compound; system; method; remark; O K-edge absorption intensity at the top of peak 1 of 3 (as a cross section) [Mb]; O K-edge XAS peak cross-section (peak 2 of 3) [Mb]; photoabsorption cross-section σ at the 3rd of 3 O K-edge peaks [Mb]
amorphous InGaZnO4; "O atom (neighbours Zn at 1.87 Å (which has 4 O), Zn at 1.87 Å (3 O), In at 2.05 Å (5 O); 2.54 Å from the defect) at an O vacancy (charge +2; the missing O was bonded to 1 In, 1 Ga and 1 Zn; nearest metals In at 2.1 Å, Zn at 2.2 Å, Ga at 2.4 Å, Zn at 2.9 Å and Zn at 3.0 Å), 1 eV broadening, energy scale calibrated to ZnO's measured peak"; r2SCAN with a full core hole; "not checked against measurements; a learned potential made the glass"; 0.95; 0.53; 0.44